crystal & symmetry & case & theory & lattice parameter a [Å] & cell parameter along the b axis [Å] & c-axis length [Å] & average nearest-neighbor distance at the 4-coordinate dopant site [Å] & relative change in volume per atom [%] \\
\hline
orthorhombic beryllium silicon nitride & Pna2₁ & W substituting for Si (WSi), 1 of 16 replaced & HSE06 & 5.005 & 5.765 & 4.663 & 1.964 & 1.530 \\